Simulation summary

Q: What does PBEsol on r2SCAN geometries give for yttrium replacing nickel (YNi) in NiSi2 (nickel disilicide) (#225) (remark: not checked against measurements)?
A: The Y impurity formation energy, referenced to bulk Y and bulk Ni is 4.47 eV.

Task: estimate the r2SCAN result for an extra rhodium atom in phosphosilicate glass with a 1:8 P-to-Si ratio (total cell charge 0, mean over cells of the lowest-energy site) (remark: not checked against measurements; the glass is a bond-switching model).
Answer: formation energy in the Rh-rich limit (bulk Rh reference) 3.19 eV and solution energy relative to an isolated Rh atom -2.22 eV